First-principles data

DFT-r2SCAN run on IrMn3Nb2 (space group P6_3/mmc, no. 194) (remark: metallic, and in good metals electrons carry most of the heat) finished: bulk/shear modulus ratio = 1.57, speed of longitudinal sound waves = 5.48 km s⁻¹, transverse wave speed c_T = 3.22 km s⁻¹, Debye sound velocity v_D = 3.57 km s⁻¹, θ_Debye = 432 K, minimum lattice thermal conductivity = 1.1 W m-1 K-1
DFT-r2SCAN run on Mg2Ag2Zn (space group C2/m) finished: theoretical band gap = 0.00 eV